Calculated properties

When orthorhombic platinum germanide Pt₂Ge₃(410) (space group No. 62) is calculated with RPBE (remark: on (410), nearest to Ge and Pt, at a higher saddle than the lowest, with the bond at 1.36 Å), the RPBE transition-state energy for O₂ dissociation is -0.25 eV.
We ran RPBE on cubic platinum gallium germanide PtGaGe(111) (space group No. 216) (remark: on the Ga side of (111), next to Ga, at a higher saddle than the lowest, with the bond at 1.36 Å) and found that its RPBE transition-state energy for O₂ dissociation is -0.06 eV.